First-principles data

We ran DFT-HSE06 on Be2Zn3SSe4 in R3m and found that its calculated minimum direct band gap is 3.013 eV.

We ran DFT-HSE06 on As6B7N in R3 and found that its calculated minimum direct band gap is 3.239 eV.

When Hf2S4Se6Sn3 in P3m1 is calculated with r²SCAN+rVV10, the calculated minimum direct band gap is 1.354 eV.

We ran sX-LDA on Bi2LaLi2Na in P-3m1 (in the NaLi2LaSb2 lattice) (remark: doubtful: the gap is so narrow that the bands may be crossed or inverted) and found that its calculated minimum direct band gap is 0.862 eV.

We ran DFT-HSE06 on Al2GaN4Sc in Pm (under biaxial strain of -0.5% in the (100) plane) and found that its calculated minimum direct band gap is 4.482 eV.

When CuFr5O2Te in P4/mmm (under biaxial strain of -1% in the (110) plane) is calculated with HISS, the calculated minimum direct band gap is 1.963 eV.

When Al2As5GaIn2 in Imm2 is calculated with optB86b-vdW, the calculated minimum direct band gap is 0.498 eV.

When Be3Hg2ZnTe6 in P3m1 is calculated with revTPSS, the calculated minimum direct band gap is 0.455 eV.

When CdZnS2 in I-42d (on the lattice of MgZnS2) is calculated with DFT-PBEsol, the calculated minimum direct band gap is 1.569 eV.

We ran DFT-HSE06 on Ba3SSe2 in C2/c and found that its calculated minimum direct band gap is 3.033 eV.

We ran DFT-HSE06 on Ag2HgSe4Si in I-42m and found that its calculated minimum direct band gap is 0.981 eV.

We ran DFT-HSE06 on ScNaS2 in R-3m (on the lattice of ScCuS2) and found that its calculated minimum direct band gap is 3.402 eV.

We ran M06-HF on Ag2BiGaO4 in P-3m1 and found that its calculated minimum direct band gap is 9.004 eV.

We ran HSE03 on InAl4AsSb4 in R3m (+1.5% uniaxial strain along [11-20]) and found that its calculated minimum direct band gap is 0.312 eV.

We ran DFT-HSE06 on Al2S2Se in I41md and found that its calculated minimum direct band gap is 3.993 eV.

When Cs2H6Sn in Fm-3m is calculated with DD-r²SCANH, the calculated minimum direct band gap is 4.489 eV.

We ran r²SCAN+rVV10 on Sr2ScSbO6 in I4/m (-0.8% biaxial strain in the (110) plane) and found that its calculated minimum direct band gap is 4.656 eV.

When Hf2O8SiSn in C2/m is calculated with M05-2X, the calculated minimum direct band gap is 7.319 eV.

When strontium aluminum niobate in Fm-3m (under uniaxial strain of +1.5% in the [111] direction) is calculated with DFT-HSE06, the calculated minimum direct band gap is 4.454 eV.

We ran DFT-HSE06 on Al3Ga4N7 in R3m and found that its calculated minimum direct band gap is 3.607 eV and its harmonic mean of the directional hole effective masses is 0.723 m₀.

We ran HISS+SOC on AlAsInSb in Pmm2 and found that its calculated minimum direct band gap is 1.117 eV.

We ran LC-ωPBE on RbK3Na2P2 in P3m1 and found that its calculated minimum direct band gap is 5.244 eV, its Hill-averaged shear modulus G_H is 12.84 GPa, its Young's modulus (Voigt–Reuss–Hill average) is 31.87 GPa, its elastic constant C11 is 43.27 GPa, its elastic constant C12 is 13.98 GPa and its elastic constant C13 is 10.73 GPa.

We ran DFT-HSE06 on Al3O6Sc in P-6m2 and found that its calculated minimum direct band gap is 4.964 eV.

When Ca4MgTe5 in Immm (under biaxial strain of +1% in the (001) plane) is calculated with DFT-HSE06, the calculated minimum direct band gap is 2.585 eV.